DFT results

r²SCAN run on amorphous indium gallium zinc oxide with an atomic ratio of In:Ga:Zn = 5:1:6, 10 O atoms (those within 4 Å of the defect) at an O vacancy (charge 0; the missing O was bonded to 2 In and 1 Ga; nearest metals In at 1.6 Å, Ga at 1.7 Å, In at 2.4 Å, Zn at 3.3 Å and In at 3.6 Å) (remark: not checked against measurements; a learned potential made the glass; it may ionize in a larger cell) finished: initial-state contribution to the mean oxygen 1s binding-energy shift from the same atoms in the absence of the defect = -0.06 eV
r2SCAN+rVV10//rev-vdW-DF2 run on the reaction CH3OH* → CH2OH* + H* on Ir(100) (remark: not checked against measurements) finished: reaction energy with each species adsorbed separately = -0.62 eV
HSE06 ΔSCF on r2SCAN+rVV10 geometries run on hydroxyl-terminated alpha-Al2O3(1-102) with 4.1 terminal and 4.1 bridging OH groups per square nanometer, Cl atom (bonded to Al of the surface; accepting an H bond from O) of reacted HCl (split into Cl (on Al) and H (on O)), coverage 0.82 per nm² (remark: its lab check passed, but had no case like this; other products may be lower) finished: Cl 2p3/2 core-level binding energy (CLBE, from the surface's pre-adsorption vacuum level, aligned to one measured peak) = 203.43 eV
PBEsol on r2SCAN geometries run on niobium diboride (NbB2) (P6/mmm), Ta at the Nb position (Ta_Nb) (remark: not checked against measurements) finished: solution energy of Ta relative to bulk Ta and bulk Nb = 0.18 eV
r²SCAN run on F-43m AlP host with selenium incorporated at 3.12% of the phosphorus lattice positions (7.6×10²⁰ cm⁻³), periodic array of neutral dopants, at the undoped r2SCAN lattice, no spin-orbit coupling (remark: the same calculation in HSE06 missed its lab check) finished: theoretical energy gap change of the dopant-free host with an equal number of excess electrons in a homogeneous neutralizing background = -0.011 eV, optical mass of the pristine host at the same free-electron density with compensating jellium = 0.421 mₑ, bare plasma frequency ωp of the dopant-free host with equally many electrons in jellium = 1.58 eV
rev-vdW-DF2 run on *AlH(CH3)2 decomposition to *AlH(CH3) + *CH3 over the Al-terminated (110) facet of Al3Ti already covered by 10.0 Cl adatoms per nm², 1.4 nm² cell (remark: this method puts whole depositions too far uphill; the surface itself rearranges; an adsorbed state may be short-lived; the layer rearranges into a lower form than its reference; the layer has a lower arrangement that the search missed; may include a further rebuilding of the surface) finished: reaction energy with each species adsorbed separately = 0.97 eV
r2SCAN+rVV10 run on NH2/NH-terminated β-Si3N4(0001) (6.0 and 6.0 nm⁻², respectively), reaction N-H* + Ge(OMe)4 → N-Ge(OMe)3* + MeOH (first ligand exchange), 1.50 nm² cell finished: position of the slab's highest filled level on the vacuum scale prior to the reaction step = -4.24 eV, slab LUMO energy relative to vacuum before the reaction step = -0.54 eV, change in outward dipole moment per cell from the initial surface to the transition state = -0.22 e Å
ωB97X-D3(BJ) run on the transition state of the gas-phase oxidative addition IrCp + HI → IrHCpI, triplet path finished: interatomic distance R(I-H) of the cleaving bond = 1.65 angstrom, I-H Mayer bond order (breaking bond) = 0.88, forming Ir–I bond length = 2.59 angstrom, Mayer bond order of the forming Ir-I bond = 0.64, forming Ir–H bond length = 2.52 angstrom, Mayer bond order of the forming Ir-H bond = 0.10
r2SCAN with semicore states run on amorphous indium zinc oxide with an atomic In:Zn ratio of 5:1, O atom (bonded to 3 In at 2.07 to 2.15 Å), defect-free, quenched sample 6 (remark: such values missed their lab check; a learned potential made the glass) finished: C_Q(¹⁷O) = 4.09 MHz
DD-PBE0 on HSE06 geometries run on hafnium(IV) silicate (HfSiO4) (I41/amd), Al–Al complex (Al_Si–Al_Si), charge -1, spin 1/2, about Cs symmetry, nucleus: Si with 4 O at 1.62 to 1.63 Å, 3.95 Å from the atom with the most spin (remark: this charge is never the stable one; the isotropic part lacks core polarization) finished: Fermi-contact hyperfine coupling a for silicon-29 = 1.12 MHz, b(²⁹Si) (A∥ = a + 2b) = -0.21 MHz
r²SCAN run on hexagonal Al0.75Sc0.25N (layered, basal planes fixed flat) with site occupancies of 8.33% Be (cation) and 8.33% O (anion), stress-free, one quasi-random Al32Sc12Be4N44O4 cell (remark: not checked against measurements) finished: relative energy (wurtzite phase = 0) = 128.4 meV per formula unit
r2SCAN with semicore states run on amorphous gallium zinc oxide with an atomic Ga:Zn ratio of 1:1, O atom (bonded to 2 Ga and 2 Zn at 1.85 to 2.15 Å) (the higher in coupling of 2 such), defect-free, quenched sample 3 (remark: such values missed their lab check; a learned potential made the glass) finished: C_Q(¹⁷O) = 2.31 MHz